Cu4Hg2SiGeS8 (Pm) (+0.5% uniaxial strain along [100]) was studied in GGA-PBEsol, where its volume per atom equals 19.1 Å³/atom.